Computed values

Within GGA-PBEsol, YAlO3 (space group #155) (+2% isotropic strain within the (0001) plane) is found to have an energy relative to the unstrained cell of 9.360 meV/atom and a mean in-plane stress, positive in tension of 6.688 GPa.